Computed values

Crystal & Space group & Method & Longest Pt–neighbour distance in the first coordination sphere [angstrom] \\
\hline
MgPt5 & Cmmm & r²SCAN & 2.888 \\